At the rVV10 level, a sheet of Ni3GeTe2 (P63/mmc) (1 layer) shows a work function Φ of 4.5 eV.

At the r²SCAN level, monoclinic CaIn3Bi2(001) (C2/c) (17.9 Å film) (remark: doubtful: the cells may differ in a second way, such as a distortion that only some of them made, so their differences needn't come from the stated change) shows a work function Φ of 4.0 eV.